{"formula": "CuBe2AlTe4", "sg": "Pmn2_1", "case": "(010) slab", "xc": "r²SCAN+rVV10", "surface energy per unit area [J/m2]": 0.5}
{"formula": "BaGa2Si4Te12", "sg": "I422", "xc": "DFT (PBEsol)", "atomic volume [Å3/atom]": 34}
{"formula": "AgIn3Te2Se3", "sg": "P1", "xc": "r²SCAN+rVV10", "crystallographic density Dx [g/cm³]": 5.72, "decomposition energy (negative if stable) [meV per atom]": 13, "cohesive energy of the solid [eV/atom]": 3.20}
{"formula": "AlIr2O6", "sg": "C2/m", "xc": "DFT (r2SCAN)", "remark": "the magnetic order is undecided", "site magnetic moment (max.) [Bohr magnetons]": 0.26, "μ0M [T]": 0.01, "magnitude of the spin polarisation P at the Fermi energy [%]": 1, "energy change from FM to the most stable non-FM ordering [meV per magnetic atom]": -4}